Simulation summary

Task: estimate the r²SCAN result for YNiCu2Zn (Imm2).
Answer: n(Y 4d) per atom summed over filled states 2.3, Y 4d-band center vs. E_F (occupied states) -2.48 eV, n(Ni 3d) per atom summed over filled states 9.0, Ni 3d-band center vs. E_F (occupied states) -1.79 eV, n(Cu 3d) per atom summed over filled states 9.8 and Cu 3d-band center vs. E_F (occupied states) -3.24 eV

Task: estimate the r²SCAN result for Pd5Cu5Ag2 (P-1).
Answer: DOS(E_F) 0.31 per eV per atom

Q: What does r2SCAN+rVV10 give for CaHgCl2 (R-3m)?
A: The calculated band gap E_g is 3.3 eV.

Q: What does r²SCAN give for Co2Nb3Si (Fd-3m)?
A: The N_4d(E_F) of Nb in states/(eV·Nb atom) is 0.90, the N_3d(E_F) of Co in states/(eV·Co atom) is 0.74 and the N_3p(E_F) of Si in states/(eV·Si atom) is 0.12.

Task: estimate the r²SCAN result for zirconium(IV) fluoride (I41/amd).
Answer: average volume of zirconium atoms by Bader partitioning 9.3 Å³ and average volume of fluorine atoms by Bader partitioning 12.8 Å³

Task: estimate the r²SCAN result for RhK2N2 (P-3m1).
Answer: principal EFG component V_zz at the K site 1.74 ×10²¹ V/m², EFG asymmetry (K) 0.00, K quadrupolar coupling constant C_Q (absolute value) 2.53 MHz, max. NQR freq. (K) 1.27 MHz, principal EFG component V_zz at the Rh site -6.85 ×10²¹ V/m² and EFG asymmetry (Rh) 0.00

Task: estimate the r²SCAN result for V3MoRu (C2/m).
Answer: n(V 3d) per atom summed over filled states 3.9, V 3d-band center vs. E_F (occupied states) -2.01 eV, n(Mo 4d) per atom summed over filled states 5.4, Mo 4d-band center vs. E_F (occupied states) -2.55 eV, n(Ru 4d) per atom summed over filled states 7.3 and Ru 4d-band center vs. E_F (occupied states) -3.29 eV

Task: estimate the r2SCAN+rVV10 result for Cu3AsTe4 (I-42m).
Answer: volume per atom 26 A^3/atom